Calculated properties

Formula	Space group	Method	Result
monoclinic Sn3GeO8	No. 10	HSE06	calculated band gap 2.68 eV
cubic RbKPtCl6	No. 216	PBEsol	static permittivity 7.7